1. Ca2Ni2Ge, film with its surfaces parallel to the (100) planes, ≈9-Å-thick layer with the outermost Ca substituted by Li, indices in the ordered crystal's lattice basis: HSE06 theoretical energy gap 0.00 eV
2. Au3SnSb2 [Fmmm, No. 69]: HSE06 theoretical energy gap 0.00 eV
3. Hf2TiTe6 [P-31m, No. 162]: r2SCAN+D3(BJ) theoretical energy gap 0.00 eV
4. Mn2Ir2Ni5 [C2/m]: LDA theoretical energy gap 0.00 eV
5. ordered In0.5Al0.5Te [R3m, No. 160], (11-20) surface plane, t_film = 6.1 Å: HSE06 theoretical energy gap 0.97 eV
6. Sc2AgCd [Pmma, No. 51]: PBEsol theoretical energy gap 0.00 eV
7. Ti2WGa2 [P4/mbm, No. 127]: AM05 theoretical energy gap 0.00 eV
8. Ti3TlC [Pm-3m, No. 221]: vdW-DF-cx theoretical energy gap 0.00 eV
9. LaAg2AlIn [P4/mmm]: r2SCAN theoretical energy gap 0.00 eV
10. Sc3Pt4In [R-3m], (10-10) surface, 5.3 Å film: HSE12s theoretical energy gap 0.00 eV
11. Co2AgSn4 [R-3m]: PBEsol theoretical energy gap 0.00 eV
12. AgPd2Bi [P4/mmm, No. 123]: r2SCAN theoretical energy gap 0.00 eV
13. Pd3Zn2Al2 [R-3m, No. 166]: HSE06 theoretical energy gap 0.00 eV
14. W2Mo [I4/mmm, No. 139], (100) surface plane, t_film = 11.0 Å: HSE06 theoretical energy gap 0.00 eV
15. NaAlSe2 [C2/c], (010) surface, 8.8 Å film: HSEsol theoretical energy gap 3.73 eV
16. SrScCuTe3 [P2_1/m, No. 11], (010) surface plane, t_film = 10.5 Å: MS1 theoretical energy gap 0.86 eV